Simulation summary

SiH3Br (#36) | DFT (LDA) | orientationally averaged effective hole mass (harmonic average) 0.970 m0
MgTiIrGa (#216) | DFT-PBEsol | electron band mass 0.89 m0